Calculated properties

When the reaction CH3* → CH2* + H* on Al/Ni-terminated NiAl(110) precovered with 5.3 CH3 per nm² (periodic surface cell of 0.94 square nanometres) is calculated with r2SCAN+rVV10//rev-vdW-DF2 (remark: the same calculation in rev-vdW-DF2 missed its lab check on clean surfaces' barriers), the activation barrier from the adsorbed reactant is 0.85 eV, the reverse activation barrier from the separately adsorbed products is 0.57 eV and the energy of the transition state less that on the clean surface, both relative to the gas is -0.10 eV. We ran r2SCAN+rVV10//rev-vdW-DF2 on the reaction SiH2* → SiH* + H* on Cu(111) (remark: the same calculation in rev-vdW-DF2 missed its lab check) and found that its activation barrier from the adsorbed reactant is 0.24 eV. We ran rev-vdW-DF2 on the elementary step cyclo[CH2CH2CH2CH2CH2CH]* → cyclo[CH2CH2CH2CH2CHCH]* + H* on the N/Ti-terminated TiN(100) surface (remark: this method missed its lab check) and found that its activation barrier from the adsorbed reactant is 1.12 eV. We ran RPBE//rev-vdW-DF2 on the reaction Mo(NH)(OH)* → Mo(NH)* + OH* on Mo/N-terminated β-Mo2N(001) (remark: the program warned about an electronic state) and found that its activation barrier from the adsorbed reactant is 1.52 eV.